Simulation summary

Compound	Space group	Case	Functional	Remark	Result
HfZrS4	C2/m	sheet, 2 layers	r2SCAN+D3(BJ)	-	ionization energy 6.73 eV
HgAl2SeTe3	P1	S at the Se position (S_Se), 1 in 5	PBEsol	-	substitution energy -0.24 eV
CrTiZrN3	I4mm	-	r2SCAN	-	density of states within about 0.4 eV of the Fermi level 0.346 states/eV per atom; spin polarisation near the Fermi level -2.50 %; largest spin moment on one atom 2.805 μB
ZrAuZn2	Fm-3m	-	r2SCAN	-	volume 16.4 Å³/atom
PbClBr	Pnma	(010) surface, 9.1 Å film	r2SCAN	-	electron affinity 3.49 eV
ordered In1.5Al0.5Se3	Cm	Sn at the In position (Sn_In) (4-fold site), 1 in 12	rVV10	doubtful	substitution energy 0.35 eV
ordered Hf0.5Zr0.5STe	-	Sc at the Hf position (Sc_Hf) in a sheet, 1 in 6	HSE06	doubtful	work function 5.59 eV
Cs2MoCl4Br2	I4/mmm	-	HSE06	-	computed gap between filled and empty levels 1.405 eV; largest spin moment on one atom 1.717 μB
H2CuSeO5	P-1	-	r2SCAN	-	largest spin moment on one atom 0.732 μB
Ti2NbZn3(110) surface	P4/mmm	7.9 Å film	r2SCAN+D3(BJ)	-	work function 4.05 eV
SrMg3Ag2	P6/mmm	neutral Ag interstitial, 36-atom cell	PBEsol	-	density of states within about 0.4 eV of the Fermi level 0.499 states/eV per atom
ScNi6Si6	P-31m	Cu at the Ni position (Cu_Ni), 1 in 18	HSE06	-	density of states within about 0.4 eV of the Fermi level 0.309 states/eV per atom
Ag5InF8	I-4	neutral Ag-site vacancy (V_Ag) (4-fold site), 28-atom cell	HSEsol	doubtful	computed widest gap near the Fermi level 1.306 eV
V3PdCu(110) surface	I4mm	8.5 Å film	HSEsol	-	density of states within about 0.2 eV of the Fermi level 0.602 states/eV per atom
NaAg3ZrSe4	P-43m	-	HSE06	-	computed band gap 2.10 eV
VPt2Si3	P-4m2	-	optPBE-vdW	-	density of states within about 0.4 eV of the Fermi level 0.615 states/eV per atom; spin polarisation near the Fermi level 54.72 %; largest spin moment on one atom 0.769 μB